{"compound": "HgP2", "space_group": "Pna21, #33", "method": "r2SCAN+rVV10", "V/N [Å³ per atom]": 22.7}
{"compound": "garnet-type Li3Sm3Te2O12", "method": "HSE06", "V/N [Å³ per atom]": 12.1}